Computed values

Formula; Space group; Case; Theory; Average Na-site bond length (2 nearest neighbors) [Å]
NaOSY; P3m1, no. 156; with the lattice vectors of YAgOS; DFT (PBEsol); 2.266
CrNaS4W; P2/m, no. 10; -; DFT (PBE); 2.850